At the DFT (PBEsol) level, tetragonal TiLa₂N₂Te₂ in I4/mmm, #139 shows a calculated band gap of 0.00 eV.
At the DFT (PBEsol) level, orthorhombic ordered Ga₀.₂₅Sc₀.₇₅N in Imm2, #44 shows an electron effective mass of 0.52 m_e.
According to r2SCAN meta-GGA, CrRuFe2P4 in Pm has a volume of 12.1 Å³/atom.
At the MS-PBEl level, tetragonal Fe-Ga compound Fe₅Ga₇ in I4mm, #107 (using the Fe₅Sn₇ cell parameters) shows a magnetic moment of 1.06 μB/atom.